DFT results

A neutral vacant Ta site (Va_Ta) in TaHf3N4 (space group Pmm2) (32-atom cell) was studied in r²SCAN, where its density of states within about 0.4 eV of the Fermi level equals 0.267 states/eV per atom.
Cd substituting for Ti in TiPd2 (space group I4/mmm) (1 in 9) was studied in r²SCAN, where its substitution energy equals 1.3 eV.
Nb2Ti2C3(001) (space group C2/m) (5.3 Å film) was studied in HSE06 (remark: doubtful: it includes the strain energy of another functional's geometry), where its surface energy equals 2.7 J/m².
Al5Cu3NiCo (space group P4mm) was studied in HSE06, where its net moment equals 0.1 μB per atom.